Simulation summary

crystal, symmetry, system, functional, result
Pd3Te8, #148, at 4 GPa, PBEsol, density of states within about 0.4 eV of the Fermi level 0.472 states/eV per atom
CuFe3, #194, -, r2SCAN+rVV10, density of states within about 0.4 eV of the Fermi level 0.869 states/eV per atom; spin polarisation near the Fermi level -68.58 %; largest spin moment on one atom 2.875 μB
Mn3C, #62, -, LDA, density of states within about 0.4 eV of the Fermi level 1.112 states/eV per atom
Al2CuO4 spinel, -, "ε_[001] = -1%, uniaxial", PBEsol, "density of states within about 0.4 eV of the Fermi level 0.480 states/eV per atom; spin polarisation near the Fermi level -70.01 %; largest spin moment on one atom 0.634 μB; energy relative to the unstrained cell 0.135 meV/atom; uniaxial stress, positive in tension -0.606 GPa"